Computed values

Compound  Symmetry  Case  Functional  Strain at the best simple match to InAs(001) [%]  Strain at the best match to InAs(001) that keeps its symmetry [%]  Strain at the best simple match to InAs(001) that keeps its symmetry [%]
SrY3Te4  I4/mmm, #139  substrate: InAs(001)  r²SCAN+rVV10  2.8  2.8  2.8